Calculated properties

gaseous Sc(CH3NC(CH2)NCH3)(Me-amd)2, Me-amd: N,N'-dimethylacetamidinate / ωB97X-D3(BJ) / dipole moment 0.16 D